First-principles data

Crystal & Symmetry & System & Method & Remark & Result & lab value \\
\hline
cubic V12AlSn3 & Fm-3, cubic & - & HSE06 & - & computed Eg 0.00 eV & - \\
Ni2Ga2Al & P-3m1 & (11-20) surface, 6.0 Å film & r²SCAN & - & density of electronic states g(E) within roughly 0.2 eV on either side of the Fermi level 0.446 states/eV per atom & - \\
Hg2SnGeP4 & I-4 & - & PBEsol & - & atomic volume 23.6 Å³ per atom & - \\
tetragonal BaAl2Sn2 (100) & I4/mmm, tetragonal & thickness t = 7.0 Å & PBEsol & - & E_surf 0.60 J/m^2 & - \\
brookite (titanium dioxide) & - & (010) surface plane, thickness t = 13.8 Å & r²SCAN & - & electron affinity χ 5.40 eV & TiO2 (phase not stated): electron affinity 3.9 eV \\
TaPd9InGa & I4/mmm & - & BEEF-vdW & doubtful: it includes the strain energy of another functional's geometry & E_f -0.44 eV atom⁻¹ & - \\
tetragonal Pt5Sn2 & P4/mmm, tetragonal & Ni at the Pt position (12-fold site), 1 out of 20 & r²SCAN & - & substitution energy E_sub 0.15 eV & - \\
Hf6In2N & P-3m1 & (10-10) surface, 10.8 Å film & rev-vdW-DF2 & doubtful: it includes the strain energy of another functional's geometry & E_surf 1.75 J/m^2 & - \\
tetragonal YTi2Al4 & I4/mmm, tetragonal & neutral Ti vacancy, supercell of 28 atoms & PBEsol & - & density of electronic states g(E) within roughly 0.4 eV on either side of the Fermi level 0.925 states/eV per atom & - \\
Au4Cu2Zn3 & - & (001) slab, thickness ≈ 12 Å, indices referred to the ordered cell, Ag substituted for the outermost Au & HSE06 & - & work function 4.06 eV & - \\
tetragonal HfNb4N5 & I4/m, tetragonal & - & HSE06 & doubtful: it includes the strain energy of another functional's geometry & E_f -1.27 eV atom⁻¹ & - \\
rocksalt scandium nitride & Fm-3m, cubic & neutral N vacancy, supercell of 32 atoms & r²SCAN & - & mean radial displacement of the defect's first coordination shell (positive outward) 0.073 Å; greatest distance moved by any host atom 0.073 Å & - \\
rutile nickel(II) fluoride & - & - & r2SCAN+rVV10 & - & largest on-site spin moment 1.738 μB & ordered moment 2 μB (rutile, for Ni) \\
beta-RbCO2 & - & neutral O vacancy (site 1 of 2), supercell of 32 atoms & PBEsol0 & - & computed occupied-unoccupied gap 3.033 eV & - \\
MgScZr2 & - & (110) slab, thickness ≈ 9 Å, Cd substituted for the outermost Mg & PBEsol & - & density of electronic states g(E) within roughly 0.2 eV on either side of the Fermi level 1.394 states/eV per atom & - \\
tetragonal Fe2Pt2PdNi3 & P4mm, tetragonal & neutral Ni on the Pt site, supercell of 32 atoms & r²SCAN & - & density of electronic states g(E) within roughly 0.4 eV on either side of the Fermi level 0.668 states/eV per atom; near-EF spin polarization -54.38 %; cell spin magnetic moment 40.35 μB; largest on-site spin moment 3.458 μB & - \\
Cs2NaMnH6 & P-3m1 & neutral Mn vacancy, 60-atom cell & r2SCAN+rVV10 & - & computed maximum bandgap in the neighbourhood of the Fermi energy 1.320 eV; computed occupied-unoccupied gap 0.038 eV & - \\
rhombohedral Zr4CuAu3AlGa3 & R3m, rhombohedral & - & r²SCAN & - & bulk modulus K 126 GPa & - \\
monoclinic Ba2SrZn3O6 & C2, monoclinic & - & HSE06 & - & E_f -2.12 eV atom⁻¹ & - \\
hexagonal Ta2Co3Si (10-10) & P63/mmc, hexagonal & thickness t = 8.3 Å & HISS & - & work function 4.38 eV & - \\
orthorhombic La2Pd4GeAs3 & C222, orthorhombic & - & HSE06 & - & density of electronic states g(E) within roughly 0.4 eV on either side of the Fermi level 0.330 states/eV per atom & - \\
monoclinic FePd2Ni6 (010) & C2/m, monoclinic & thickness t = 7.1 Å & r²SCAN & - & mean NN distance 2.425 Å; z_max − z_min of the slab's atomic positions 5.581 Å; shortest interatomic distance 2.370 Å & - \\
tetragonal Hf3Fe2In & P4/mmm, tetragonal & - & PBEsol & - & elastic stiffness constant C33 210.2 GPa; elastic stiffness constant C44 59.84 GPa; polycrystalline Poisson's ratio ν (Hill average) 0.290; polycrystalline longitudinal sound velocity 4.292 km s⁻¹; transverse sound velocity vt of the polycrystalline aggregate 2.335 km s⁻¹; Debye temperature from elastic wave velocities 301.3 K & - \\
orthorhombic Ga3Al2P5 (100) & Imm2, orthorhombic & thickness t = 5.8 Å & HSE06 & - & electron affinity χ 4.87 eV & - \\